{"compound": "alpha-AlF3(11-20)", "system": "reaction Al(CO)2* + 3 F* → Al vacancy + AlF3(CO)2(g) at a top Al atom (originally bonded to 5 F), 1.39 nm² cell", "method": "RPBE//r2SCAN+rVV10", "remark": "not checked against measurements; a state may be metastable", "ΔE_des of the etch product [eV]": 1.29}